DFT results

compound & space group & case & theory & remark & result & experiment \\
\hline
Ti$_{4}$PdCu & P4/mmm, No. 123 & - & r²SCAN & - & lattice constant a 2.925 Å; lattice constant c 10.97 Å; density 6.394 g/cm³; mean distance to the nearest neighbour 2.738 Å; shortest distance from Pd to another atom 2.779 Å & - \\
Ba$_{4}$Pd & Pm-3m, No. 221 & - & HSE06 & without LO-TO splitting & top optical phonon 86 cm⁻¹ & - \\
γ′-Ni3Al & Pm-3m & +0.8% uniaxial strain along [111] & PBEsol & - & lattice constant a 3.525 Å; density 7.701 g/cm³; mean distance to the nearest neighbour 2.484 Å; shortest distance from Ni to its first shell of neighbours 2.484 Å; longest distance from Ni to its first shell of neighbours 2.500 Å; mean transverse strain -0.164 % & unstrained Ni3Al (L1_2 (γ'), Pm-3m): a = 3.57 Å (298 K, stoichiometric); unstrained Ni3Al (Pm-3m): density 7.5 g/cm³ \\
SrMgZnF$_{6}$ & P312, No. 149 & +1% biaxial strain in the (0001) plane & PBEsol & - & volume 14.0 Å³ per atom & - \\